* (101̄0)-oriented YZr₂N₃ surface in No. 164, 14.2 Å film: r2SCAN+SOC electronic density of states near the Fermi level (within about 0.2 eV) 0.340 states/eV per atom